According to r2SCAN + spin-orbit coupling + Boltzmann transport with a constant mean free path, K₂Ni₁₂As₇ [P6̄] (at the r2SCAN equilibrium geometry) (remark: the same calculation in r2SCAN missed its lab check; the mean Hall coefficient's sign depends on the scattering that is assumed; so anisotropic that a polycrystal's value can lie far from the mean) has a 295 K Hall concentration (unsigned, from the mean Hall coefficient) of 4.31 ×10²² cm⁻³ and a 295 K Hall mobility per nm of MFP of 0.692 cm²/Vs.

According to r2SCAN + Boltzmann transport with a constant mean free path, Ni₃Sn₄ [C2/m] (r2SCAN-relaxed structure, b < c < a) (remark: this method missed its lab check; so anisotropic that a polycrystal's value can lie far from the mean) has a 295 K Hall concentration (unsigned, from the mean Hall coefficient) of 1.83 ×10²² cm⁻³ and a 295 K Hall mobility per nm of MFP of 2.40 cm²/Vs.

According to HSE06 + Boltzmann transport with a constant mean free path, epsilon-titanium hydride (at the r2SCAN equilibrium geometry) (remark: the same calculation in r2SCAN missed its lab check) has a 295 K Hall concentration (unsigned, from the mean Hall coefficient) of 1.95 ×10²² cm⁻³ and a 295 K Hall mobility per nm of MFP of 1.96 cm²/Vs.

According to r2SCAN + Boltzmann transport with a constant mean free path, Pt₅ZnAs [P4/mmm] (at the r2SCAN equilibrium geometry) (remark: this method missed its lab check) has a 295 K Hall concentration (unsigned, from the mean Hall coefficient) of 1.31 ×10²² cm⁻³ and a 295 K Hall mobility per nm of MFP of 3.21 cm²/Vs.

According to PBEsol + Boltzmann transport with a constant mean free path, antiperovskite Ti₃InC (at the r2SCAN equilibrium geometry) (remark: the same calculation in r2SCAN missed its lab check) has a 295 K Hall concentration (unsigned, from the mean Hall coefficient) of 2.89 ×10²² cm⁻³ and a 295 K Hall mobility per nm of MFP of 1.31 cm²/Vs.

According to r2SCAN + spin-orbit coupling + Boltzmann transport with a constant mean free path, La3Pd4Zn4 [Immm] (r2SCAN structure, axes a < b < c) (remark: the same calculation in r2SCAN missed its lab check) has a 295 K Hall concentration (unsigned, from the mean Hall coefficient) of 3.81 ×10²² cm⁻³ and a 295 K Hall mobility per nm of MFP of 0.903 cm²/Vs.

At the LAK + Boltzmann transport with a constant mean free path level, La₅Ru₂ [C2/c] (r2SCAN-relaxed structure, b < c < a) (remark: the same calculation in r2SCAN missed its lab check) shows a 295 K Hall concentration (unsigned, from the mean Hall coefficient) of 6.34 ×10²² cm⁻³ and a 295 K Hall mobility per nm of MFP of 0.329 cm²/Vs.

According to r2SCAN + spin-orbit coupling + Boltzmann transport with a constant mean free path, rhombohedral trinickel diselenide [R32] (at the r2SCAN equilibrium geometry) (remark: the same calculation in r2SCAN missed its lab check) has a 295 K Hall concentration (unsigned, from the mean Hall coefficient) of 5.51 ×10²² cm⁻³ and a 295 K Hall mobility per nm of MFP of 0.623 cm²/Vs.

At the HSE06 + Boltzmann transport with a constant mean free path level, lithium (Li) [Fm3̄m] (at the r2SCAN equilibrium geometry) (remark: the same calculation in r2SCAN missed its lab check) shows a 295 K Hall concentration (unsigned, from the mean Hall coefficient) of 4.99 ×10²² cm⁻³ and a 295 K Hall mobility per nm of MFP of 1.30 cm²/Vs.

At the LAK + Boltzmann transport with a constant mean free path level, CaRh₂Si₂ [I4/mmm] (at the r2SCAN equilibrium geometry) (remark: the same calculation in r2SCAN missed its lab check; the mean Hall coefficient's sign depends on the scattering that is assumed) shows a 295 K Hall concentration (unsigned, from the mean Hall coefficient) of 12.1 ×10²² cm⁻³ and a 295 K Hall mobility per nm of MFP of 0.310 cm²/Vs.

At the r2SCAN + Boltzmann transport with a constant mean free path level, bcc cesium (at the r2SCAN equilibrium geometry) (remark: this method missed its lab check) shows a 295 K Hall concentration (unsigned, from the mean Hall coefficient) of 0.816 ×10²² cm⁻³ and a 295 K Hall mobility per nm of MFP of 2.44 cm²/Vs.

At the r2SCAN + Boltzmann transport with a constant mean free path level, Tl-1212 TlSr₂CaCu₂O₇ (at the r2SCAN equilibrium geometry) (remark: this method missed its lab check; so anisotropic that a polycrystal's value can lie far from the mean) shows a 295 K Hall concentration (unsigned, from the mean Hall coefficient) of 0.757 ×10²² cm⁻³ and a 295 K Hall mobility per nm of MFP of 2.17 cm²/Vs.

According to PBEsol + Boltzmann transport with a constant mean free path, ZrCu₂Zn [Fm3̄m] (at the r2SCAN equilibrium geometry) (remark: the same calculation in r2SCAN missed its lab check) has a 295 K Hall concentration (unsigned, from the mean Hall coefficient) of 1.84 ×10²² cm⁻³ and a 295 K Hall mobility per nm of MFP of 2.24 cm²/Vs.

At the LAK + Boltzmann transport with a constant mean free path level, AgMo6S8 [R-3] (r2SCAN structure) (remark: the same calculation in r2SCAN missed its lab check) shows a 295 K Hall concentration (unsigned, from the mean Hall coefficient) of 13.6 ×10²² cm⁻³ and a 295 K Hall mobility per nm of MFP of 0.135 cm²/Vs.

At the r2SCAN + Boltzmann transport with a constant mean free path level, CrB-type yttrium monosilicide (crystal structure from r2SCAN, cell edges c, a, b in order of increasing length) (remark: this method missed its lab check; so anisotropic that a polycrystal's value can lie far from the mean) shows a 295 K Hall concentration (unsigned, from the mean Hall coefficient) of 5.11 ×10²² cm⁻³ and a 295 K Hall mobility per nm of MFP of 0.687 cm²/Vs.

At the PBEsol + Boltzmann transport with a constant mean free path level, Y₃Cu₄Ge₄ [Immm] (r²SCAN geometry, a < b < c setting) (remark: the same calculation in r2SCAN missed its lab check; so anisotropic that a polycrystal's value can lie far from the mean) shows a 295 K Hall concentration (unsigned, from the mean Hall coefficient) of 0.789 ×10²² cm⁻³ and a 295 K Hall mobility per nm of MFP of 2.60 cm²/Vs.

At the r2SCAN + Boltzmann transport with a constant mean free path level, CrB-type HfAl [Cmcm] (r2SCAN structure, axes a < c < b) (remark: this method missed its lab check; so anisotropic that a polycrystal's value can lie far from the mean) shows a 295 K Hall concentration (unsigned, from the mean Hall coefficient) of 1.20 ×10²² cm⁻³ and a 295 K Hall mobility per nm of MFP of 4.11 cm²/Vs.

At the PBEsol + Boltzmann transport with a constant mean free path level, Ti2Be17 [R-3m] (r2SCAN structure) (remark: the same calculation in r2SCAN missed its lab check) shows a 295 K Hall concentration (unsigned, from the mean Hall coefficient) of 2.36 ×10²² cm⁻³ and a 295 K Hall mobility per nm of MFP of 1.51 cm²/Vs.

According to LAK + Boltzmann transport with a constant mean free path, Be4B [P4/nmm] (r2SCAN structure) (remark: the same calculation in r2SCAN missed its lab check; so anisotropic that a polycrystal's value can lie far from the mean) has a 295 K Hall concentration (unsigned, from the mean Hall coefficient) of 8.69 ×10²² cm⁻³ and a 295 K Hall mobility per nm of MFP of 0.508 cm²/Vs.

At the HSE06 + Boltzmann transport with a constant mean free path level, Lu2Ni12P7 [P-6] (r2SCAN structure) (remark: the same calculation in r2SCAN missed its lab check; so anisotropic that a polycrystal's value can lie far from the mean) shows a 295 K Hall concentration (unsigned, from the mean Hall coefficient) of 1.78 ×10²² cm⁻³ and a 295 K Hall mobility per nm of MFP of 1.36 cm²/Vs.

At the r2SCAN + spin-orbit coupling + Boltzmann transport with a constant mean free path level, half-Heusler NiZnSb (at the r2SCAN equilibrium geometry) (remark: the same calculation in r2SCAN missed its lab check) shows a 295 K Hall concentration (unsigned, from the mean Hall coefficient) of 3.20 ×10²² cm⁻³ and a 295 K Hall mobility per nm of MFP of 1.95 cm²/Vs.

At the r2SCAN + spin-orbit coupling + Boltzmann transport with a constant mean free path level, YRhIn [P6̄2m] (at the r2SCAN equilibrium geometry) (remark: the same calculation in r2SCAN missed its lab check; so anisotropic that a polycrystal's value can lie far from the mean) shows a 295 K Hall concentration (unsigned, from the mean Hall coefficient) of 4.08 ×10²² cm⁻³ and a 295 K Hall mobility per nm of MFP of 0.794 cm²/Vs.

At the PBEsol + Boltzmann transport with a constant mean free path level, Sc₂Ir [Fd3̄m] (at the r2SCAN equilibrium geometry) (remark: the same calculation in r2SCAN missed its lab check) shows a 295 K Hall concentration (unsigned, from the mean Hall coefficient) of 0.781 ×10²² cm⁻³ and a 295 K Hall mobility per nm of MFP of 2.67 cm²/Vs.

According to r2SCAN + spin-orbit coupling + Boltzmann transport with a constant mean free path, Mg₂Ir₅ZnB₂ [P4/mbm] (at the r2SCAN equilibrium geometry) (remark: the same calculation in r2SCAN missed its lab check; so anisotropic that a polycrystal's value can lie far from the mean) has a 295 K Hall concentration (unsigned, from the mean Hall coefficient) of 2.63 ×10²² cm⁻³ and a 295 K Hall mobility per nm of MFP of 1.61 cm²/Vs.

At the r2SCAN + Boltzmann transport with a constant mean free path level, CaRh₂P₂ [I4/mmm] (at the r2SCAN equilibrium geometry) (remark: this method missed its lab check; the bands' parts of the mean Hall coefficient nearly cancel, so unequal scattering could change even its sign; so anisotropic that a polycrystal's value can lie far from the mean) shows a 295 K Hall concentration (unsigned, from the mean Hall coefficient) of 4.36 ×10²² cm⁻³ and a 295 K Hall mobility per nm of MFP of 0.703 cm²/Vs.

According to r2SCAN + spin-orbit coupling + Boltzmann transport with a constant mean free path, SrOs₂P₂ [I4/mmm] (at the r2SCAN equilibrium geometry) (remark: the same calculation in r2SCAN missed its lab check) has a 295 K Hall concentration (unsigned, from the mean Hall coefficient) of 4.32 ×10²² cm⁻³ and a 295 K Hall mobility per nm of MFP of 0.745 cm²/Vs.

At the PBEsol + Boltzmann transport with a constant mean free path level, YCo₂Si₂ [I4/mmm] (at the r2SCAN equilibrium geometry) (remark: the same calculation in r2SCAN missed its lab check) shows a 295 K Hall concentration (unsigned, from the mean Hall coefficient) of 5.83 ×10²² cm⁻³ and a 295 K Hall mobility per nm of MFP of 0.776 cm²/Vs.

At the PBEsol + Boltzmann transport with a constant mean free path level, ZrPtAl [P6̄2m] (at the r2SCAN equilibrium geometry) (remark: the same calculation in r2SCAN missed its lab check; so anisotropic that a polycrystal's value can lie far from the mean) shows a 295 K Hall concentration (unsigned, from the mean Hall coefficient) of 1.08 ×10²² cm⁻³ and a 295 K Hall mobility per nm of MFP of 3.51 cm²/Vs.

According to HSE06 + Boltzmann transport with a constant mean free path, B33 HfPt (structure optimized with r2SCAN, axes chosen so that b > c > a) (remark: the same calculation in r2SCAN missed its lab check; the lattice has imaginary phonons at 295 K in one or more functionals) has a 295 K Hall concentration (unsigned, from the mean Hall coefficient) of 7.87 ×10²² cm⁻³ and a 295 K Hall mobility per nm of MFP of 0.453 cm²/Vs.

According to LAK + Boltzmann transport with a constant mean free path, Lu5Si3C [P63/mcm] (r2SCAN structure) (remark: the same calculation in r2SCAN missed its lab check; so anisotropic that a polycrystal's value can lie far from the mean) has a 295 K Hall concentration (unsigned, from the mean Hall coefficient) of 0.910 ×10²² cm⁻³ and a 295 K Hall mobility per nm of MFP of 2.42 cm²/Vs.

According to r2SCAN + Boltzmann transport with a constant mean free path, IrCuB [Fdd2] (crystal structure from r2SCAN, cell edges c, a, b in order of increasing length) (remark: this method missed its lab check; the bands' parts of the mean Hall coefficient nearly cancel, so unequal scattering could change even its sign) has a 295 K Hall concentration (unsigned, from the mean Hall coefficient) of 2.40 ×10²² cm⁻³ and a 295 K Hall mobility per nm of MFP of 0.687 cm²/Vs.

According to HSE06 + Boltzmann transport with a constant mean free path, antiperovskite La₃AlN (at the r2SCAN equilibrium geometry) (remark: the same calculation in r2SCAN missed its lab check; without dispersion, so weakly bound layers or chains may lie too far apart) has a 295 K Hall concentration (unsigned, from the mean Hall coefficient) of 1.77 ×10²² cm⁻³ and a 295 K Hall mobility per nm of MFP of 1.42 cm²/Vs.